First-principles data

tetragonal Fe₄Ni₄Rh₅ in I4/m
functional: r2SCAN
Fe 3d orbital occupancy per atom: 6.5
occupied Fe 3d band centre relative to EF: -3.45 eV
Ni 3d orbital occupancy per atom: 8.8
occupied Ni 3d band centre relative to EF: -2.15 eV
Rh 4d orbital occupancy per atom: 8.4
occupied Rh 4d band centre relative to EF: -2.85 eV